{"formula": "α-Al2O3", "case": "H–Ga complex (H_i–Ga_Al), C3 geometry, q = -1", "xc": "r2SCAN", "H–Ga bond length at the defect [angstrom]": 1.582, "total spin moment m_spin [Bohr magnetons]": 0}